First-principles data

[r2SCAN+rVV10] GaAs(100)-(2×2), ending in As dimers with one H each, etch step *AsH + HF(g) → F (on 2 Ga) + *AsH-H (HF splitting its H-F bond), 1.28 nm² cell: length of the new As-H bond in the product = 1.52 Å
[B2GP-PLYP-D3(BJ)//ωB97X-D3(BJ)] the gas-phase dissociative ionization e⁻ + guan → (CH3)2CHNC(N(CH3)2)NC(CH3)2 + H⁺ + 2 e⁻, parent molecule: the neutral radical of the N,N'-diisopropyl-2-dimethylamidoguanidinato ligand (remark: not checked against measurements): thermochemical threshold energy at 0 K = 14.51 eV
[r2SCAN+rVV10] a shorted capacitor of polar (Pca21) Hf0.5Zr0.5O2 (001) between Ta-ended TaN(111) electrodes, 8 cation planes thick, ordered alloy, rock-salt TaN strained to fit the film, abrupt single-domain model, polarization counted from cubic fluorite, polarized from bottom to top, with one O vacancy in the outermost layer at the bottom interface, one per 79 Å², neutral cell, planes counted from the interface that the polarization points away from (remark: not checked against measurements; an electrode reconstructed): mean cation Bader charge in cation plane 1 = 2.29 e, mean cation Bader charge in cation plane 2 = 2.66 e, mean cation Bader charge in cation plane 3 = 2.67 e, mean cation Bader charge in cation plane 4 = 2.67 e, mean cation Bader charge in cation plane 5 = 2.67 e, mean cation Bader charge in cation plane 6 = 2.67 e
[PBEsol ΔSCF on r2SCAN+rVV10 geometries] Ru(0001) surface with a monolayer of hydrogen adsorbed at fcc hollow sites, C atom (in C6H19N2Si, which has no bond to the surface; bonded to 3 H and N; C-N 1.46 Å) of reacted SiMe2(NMe2)2 (turned into C6H19N2Si (with H from the slab, with no bond to the surface)), 0.99 nm⁻² coverage (remark: its lab check passed, but had no case like this; other products may be lower; the hole is probably overscreened in this small cell; a charge-transfer final state, so the main line may lie higher): core-level C 1s binding energy (from the Fermi level, calibrated to one measured line) = 286.44 eV
[transition-state theory on HSE06-D3(BJ)//r2SCAN+rVV10] NH2/NH-terminated amorphous Si3N4 (4.3 NH2/nm², 4.3 NH/nm²), reaction Ru(tmm)(CO)3 → Ru(tmm)(CO)2* + CO (Ru(tmm)(CO)3 = tricarbonyl(trimethylenemethane)ruthenium) at a full inhibitor layer of butanoic acid (bound by nPrCOOH + NH2* → C4H7O2* + NH3; 4.3 per nm²), 10 Pa gas pressure, 1.16 nm² cell (remark: not checked against measurements; from a constrained structure, not a true saddle; its edge-sharing tetrahedra may be unusually reactive; one patch of a glass that a learned potential made; the final products' energy is unknown; the slab has a lower form; with estimated vibrations): log10 of the net rate per site in s⁻¹, ignoring competing reactions (150 °C) = -38.0, log10 of the net rate per site in s⁻¹, ignoring competing reactions (250 °C) = -30.8, log10 of the net rate per site in s⁻¹, ignoring competing reactions (350 °C) = -25.8
[HSE06 on r2SCAN geometries] amorphous ternary oxide containing indium and zinc in a mole ratio of 1 to 1, O atom (bonded to 2 In and 2 Zn; 3.60 Å from the defect) at interstitial H (charge +1; as a hydroxyl; nearest metals In at 2.5 Å, In at 2.7 Å, In at 2.7 Å, Zn at 2.8 Å and Zn at 2.9 Å) (remark: such values missed their lab check; a learned potential made the glass; includes a lasting rearrangement of the glass): quadrupole coupling C_Q of ¹⁷O = 3.19 MHz
[PW6B95-D3(BJ)//ωB97X-D3(BJ)] gas-phase reaction MoOF4 + HCl → MoOClF3 + HF (remark: the same calculation in ωB97M-V missed its lab check on activation energies; part of the path wasn't followed, so the barrier may be higher): activation enthalpy at 298 K (from separated reactants, singlet path) = 47.1 kJ/mol
[DD-RSH-CAM] ScAl7N8 in Cm, chlorine interstitial (Cl_i), atomically ordered alloy (remark: the guest may have taken a host atom's site): distance from the Cl atom to its nearest neighbour, Al (charge +4) = 2.30 Å, distance from the Cl atom to its nearest neighbour, Al (charge +3) = 2.29 Å, distance from the Cl atom to its nearest neighbour, Al (charge +2) = 2.30 Å
[RPBE//rev-vdW-DF2] dissociation of Al(N(CH3)2)Br2* into Al(N(CH3)2)Br* and Br* on Al-terminated γ-TiAl(110): activation barrier from the adsorbed reactant = 0.14 eV, energy of the transition state relative to the gas-phase reactant = -1.21 eV
[ωB97M-V without VV10//ωB97X-D3(BJ)] gaseous Ti(OH), name: hydroxotitanium (remark: a ground state's spin is unsure): dipole moment = 1.31 D
[one-shot HSE06 on r2SCAN+rVV10 orbitals and geometries] a free-standing (0001) film of 12 cation layers cut from α (corundum, R-3c) Al2O3, indexed on a 4.8 × 4.8 × 13.0 Å cell, bare (remark: not checked against measurements; the k-mesh can miss a band edge): ionisation energy (mean of both faces) = 7.48 eV, electron affinity (mean of both faces) = 1.19 eV, computed band gap (counting any surface states) = 6.3 eV
[harmonic transition-state theory on r2SCAN+rVV10//rev-vdW-DF2] H-transfer step from adsorbed CH2C to the Pt(111) surface, CH2C* → CHC* + H* (remark: the same calculation in rev-vdW-DF2 missed its lab check on barriers): log10 of the forward rate constant in s⁻¹ (200 °C) = -0.9, log10 of the forward rate constant in s⁻¹ (300 °C) = 1.6, log10 of the forward rate constant in s⁻¹ (400 °C) = 3.4, log10 of the backward rate constant in s⁻¹ (300 °C, per site at unit coverages) = 6.2
[r2SCAN+rVV10] clean W(110) surface, reaction Hf(NMe2)4 → C8H23HfN4* + H* (by C-H scission; Hf(NMe2)4 = tetrakis(dimethylamido)hafnium) at a full inhibitor layer of 1,3-diisopropylimidazol-2-ylidene (bound by IiPr → C9H15N2* + ½ H2; 1.3 per nm²), surface cell area 1.48 nm²: Bader charge of the reacting W atom at the transition state = 0.21 e, Bader charge of the reacting C atom at the transition state = 0.17 e, Bader charge of the reacting H atom at the transition state = -0.19 e
[RPBE//rev-vdW-DF2] the reaction NH3* → NH2* + H* on Mo/Si-terminated tetragonal MoSi2(110) (remark: not checked against measurements): reaction energy (each species adsorbed separately) = 0.26 eV
[r2SCAN+rVV10] FE BaTiO3 (tetragonal, P4mm, (001) orientation) between the Co-terminated faces of two CoAl(001) electrodes shorted together, 17-cation-layer film, TiO2 termination, CsCl-structured CoAl strained to the film lattice, abrupt monodomain model, polarization pointing from the first layer to the last (remark: not checked against measurements): out-of-plane polar cation-anion offset in cation plane 13 = 0.12 Å, out-of-plane polar cation-anion offset in cation plane 14 = 0.10 Å, out-of-plane polar cation-anion offset in cation plane 15 = 0.11 Å, out-of-plane polar cation-anion offset in cation plane 16 = 0.10 Å, out-of-plane polar cation-anion offset in cation plane 17 = 0.10 Å
[HSE06] Si2N2O in Cmc21, O on N's site next to a vacancy of Si, charge 0, spin 1/2, about C1 symmetry, nucleus: Si with 1 O at 1.62 Å and 3 N at 1.70 to 1.89 Å, 3.08 Å from the atom with the most spin (remark: the isotropic part lacks core polarization): isotropic ²⁹Si hyperfine coupling a = -26.3 MHz, axial ²⁹Si hyperfine coupling b (A∥ = a + 2b) = -3.41 MHz